Task: estimate the r²SCAN+rVV10 result for NH4AgWS4 (I-4).
Answer: dE_g/dP -10.1 meV/GPa, theoretical ∂Eg/∂(ln V) 0.20 eV, theoretical volume deformation potential of the minimum direct band gap 0.25 eV and modulus of hydrostatic compression 20.0 GPa

Q: What does r²SCAN+rVV10 give for SrCa8Sb6 (R-3)?
A: The dE_g/dP is -119 meV/GPa, the theoretical ∂Eg/∂(ln V) is 3.69 eV, the theoretical volume deformation potential of the minimum direct band gap is 3.40 eV and the modulus of hydrostatic compression is 31.0 GPa.

Task: estimate the r²SCAN result for Cu2B2SeS3 (C2).
Answer: dE_g/dP -15.7 meV/GPa, theoretical ∂Eg/∂(ln V) 1.81 eV, theoretical volume deformation potential of the minimum direct band gap 1.81 eV and modulus of hydrostatic compression 116 GPa

Task: estimate the r²SCAN+rVV10 result for C4H14Br4N2Sn (P21/c).
Answer: dE_g/dP 59.2 meV/GPa, theoretical ∂Eg/∂(ln V) -0.68 eV, theoretical volume deformation potential of the minimum direct band gap -1.10 eV and modulus of hydrostatic compression 11.6 GPa

Task: estimate the r²SCAN result for LaGaTiO5 (C2/c).
Answer: dE_g/dP 25.2 meV/GPa, theoretical ∂Eg/∂(ln V) -3.12 eV and modulus of hydrostatic compression 124 GPa

Task: estimate the r²SCAN result for Ba2Nb2TeO10 (Pbca).
Answer: dE_g/dP 27.9 meV/GPa, theoretical ∂Eg/∂(ln V) -2.25 eV, theoretical volume deformation potential of the minimum direct band gap -2.77 eV and modulus of hydrostatic compression 80.8 GPa

Q: What does r²SCAN give for poitevinite (CuSO4·H2O)?
A: The dE_g/dP is -50.1 meV/GPa, the theoretical ∂Eg/∂(ln V) is 2.13 eV, the theoretical volume deformation potential of the minimum direct band gap is 2.12 eV, the d(log moment)/d(log volume) is 0.05 and the modulus of hydrostatic compression is 42.4 GPa.

Task: estimate the r²SCAN result for Ag2HgO2 (P43212).
Answer: dE_g/dP 8.9 meV/GPa, theoretical ∂Eg/∂(ln V) -0.44 eV, theoretical volume deformation potential of the minimum direct band gap -0.44 eV and modulus of hydrostatic compression 49.3 GPa

Task: estimate the r²SCAN+rVV10 result for HgCdS2 (P21/m).
Answer: dE_g/dP 27.1 meV/GPa, theoretical ∂Eg/∂(ln V) -0.43 eV, theoretical volume deformation potential of the minimum direct band gap -0.43 eV and modulus of hydrostatic compression 15.7 GPa

Q: What does r²SCAN+rVV10 give for PbBeF4 (Pnma)?
A: The dE_g/dP is -33.6 meV/GPa, the theoretical ∂Eg/∂(ln V) is 0.75 eV, the theoretical volume deformation potential of the minimum direct band gap is 0.75 eV and the modulus of hydrostatic compression is 22.3 GPa.

Q: What does r²SCAN+U give for Mg14NiCrO16 (Pmmm)?
A: The dE_g/dP is -15.5 meV/GPa, the theoretical ∂Eg/∂(ln V) is 2.60 eV, the d(log moment)/d(log volume) is 0.23 and the modulus of hydrostatic compression is 168 GPa.

Q: What does r²SCAN+rVV10 give for AlPTe4 (P-42c)?
A: The dE_g/dP is -280 meV/GPa, the theoretical ∂Eg/∂(ln V) is 5.09 eV, the theoretical volume deformation potential of the minimum direct band gap is 5.09 eV and the modulus of hydrostatic compression is 18.2 GPa.